{"formula": "a-SiC:H (42 at.% H, Si40C44H60)", "case": "reaction Si-CH3 + HBr → Si-Br + CH4 of one molecule with one Si-CH3 bond, at one 1.88 Å bond picked for a low transition state, with the attacked Si bonded to 4 C, and the leaving C to 3 H and 1 Si at angles of 106°, 108° and 120° to the bond, at the transition state", "xc": "r2SCAN+rVV10", "remark": "the glass is a bond-switching model", "imaginary frequency ν‡ with the rest of the glass network frozen [1/cm]": 490, "Si–C distance for the scissile bond (attacked to departing atom) [Å]": 2.12, "Si–Br distance (attacked atom to the molecule's Br) [Å]": 3.61, "Br–H distance (Br from the molecule, H the transferred atom) [Å]": 1.87, "distance between the leaving C and the transferred H [Å]": 1.27}
{"formula": "a-Si:H (10% H, H12Si108 cell)", "case": "reaction Si-H + HBr → Si-Br + H2 of one molecule with one Si-H bond, at one 1.5 Å bond picked for a low product, with the attacked Si bonded to 1 H and 3 Si, and the leaving H to 1 Si, at the transition state", "xc": "r2SCAN+rVV10", "remark": "a learned potential made the glass", "imaginary frequency ν‡ with the rest of the glass network frozen [1/cm]": 483, "Si–H distance for the scissile bond (attacked to departing atom) [Å]": 1.79, "Si–Br distance (attacked atom to the molecule's Br) [Å]": 3.20, "Br–H distance (Br from the molecule, H the transferred atom) [Å]": 1.92, "d(H_leaving–H_transferred) [Å]": 0.85}
{"formula": "a-Si4O5N2", "case": "reaction Si-N + H2 → Si-H + H-N of one molecule with one Si-N bond, at one 1.8 Å bond picked for a low transition state, with the attacked Si bonded to 3 N and 1 O, and the leaving N to 3 Si at angles of 88° and 129° to the bond, at the transition state", "xc": "r2SCAN+rVV10", "remark": "a learned potential made the glass", "imaginary frequency ν‡ with the rest of the glass network frozen [1/cm]": 779, "Si–N distance for the scissile bond (attacked to departing atom) [Å]": 2.25, "d(Si–H) between the attacked atom and the attacking atom from the molecule [Å]": 1.72, "attacking hydrogen–transferred hydrogen separation [Å]": 0.89, "distance between the leaving N and the transferred H [Å]": 1.53}
{"formula": "a-Hf2Si2O5N2", "case": "reaction Si-N + HCl → Si-Cl + H-N of one molecule with one Si-N bond, at the TS of a bond of 1.72 Å taken as typical, attacked Si having 2 O and 2 N neighbours, leaving N having 3 Si neighbours at 109° and 128° from the bond", "xc": "r2SCAN+rVV10", "remark": "a learned potential made the glass; other bonds change too; the attacked bond doesn't fully break", "imaginary frequency ν‡ with the rest of the glass network frozen [1/cm]": 539, "Si–N distance for the scissile bond (attacked to departing atom) [Å]": 1.79, "Si–Cl distance (attacked atom to the molecule's Cl) [Å]": 2.72, "Cl–H distance (Cl from the molecule, H the transferred atom) [Å]": 1.47, "distance between the leaving N and the transferred H [Å]": 1.51}